## Co_6 cluster supported on a WS₂ monolayer, not reacted with the substrate
r2SCAN+rVV10 results
remark: this method missed its lab check; rests on an intact structure that is metastable against reacting with the surface
energy of the heaped or upright form less the flat-lying form: -1.15 eV

## oxygen vacancy (V_O) in amorphous gallium zinc oxide with Ga:Zn = 1:5, site-averaged, Fermi level at the conduction band minimum (n-type limit), ½O₂ reference
DD-PBE0 results
remark: a learned potential made the glass; not checked against measurements
formation energy (charge +2): 5.14 eV
formation energy (charge 0): 3.52 eV

## amorphous In-Ga oxide (In:Ga = 1:1), O atom (bonded to 2 In and 1 Ga; 2.89 Å from the defect) at an O vacancy holding one H (charge +1; as H on metal; the missing O was bonded to 2 In and 1 Ga; nearest metals Ga at 1.7 Å, In at 2.1 Å, In at 2.8 Å, Ga at 3.1 Å and Ga at 3.2 Å)
LAK on r2SCAN geometries results
remark: such values missed their lab check; a learned potential made the glass
quadrupole coupling C_Q of ¹⁷O: 4.91 MHz

## Zr(MeCp) adsorbed on Si-terminated ZrSi2(021) (axes c < a < b)
rev-vdW-DF2 results
net Bader charge on the adsorbate: 0.92 e
work function change on adsorption (one adsorbate per 0.92 nm²): -0.66 eV
highest harmonic wavenumber of the adsorbate: 3145 cm-1

## α-cristobalite SiO₂(101) slab with single (Q3) silanols at a coverage of 4.9 nm⁻², Hf atom (in C12H29HfO4; bonded to 4 O, and to 2 O of the surface) of reacted Hf(OiPr)4 (turned into C12H29HfO4 (with H from the slab, on O)), at a coverage of 0.61/nm²
r2SCAN ΔSCF on r2SCAN+rVV10 geometries results
remark: its lab check passed, but had no case like this; its calibration, in a metal, may not carry over; other products may be lower; less sure for a transition metal in a compound
core-level Hf 4f7/2 binding energy (from the vacuum level of the adsorbate-free surface, calibrated to one measured line): 21.43 eV

## atomic Rh adsorbed on Rh(111) precovered with 7.9 CO per nm², A = 1.01 nm²
rev-vdW-DF2 results
remark: this method missed its lab check on clean surfaces
formation energy (against Rh(s)): 1.53 eV
change in adsorption energy from the clean surface (positive if weaker): -0.02 eV

## single adsorbed Ru atom on Ru(0001) with S coadsorbed at 0.25 ML
DFT (PBEsol) results
remark: not checked against measurements; functionals disagree on its spin; the added element's arrangement is assumed
hopping diffusion barrier in the easiest direction: 0.716 eV

## gaseous GeBr3I, name: tribromoiodogermane
r2SCAN-D4//ωB97X-D3(BJ) results
remark: not checked against measurements
adiabatic ionization energy: 9.54 eV
adiabatic electron affinity: 2.59 eV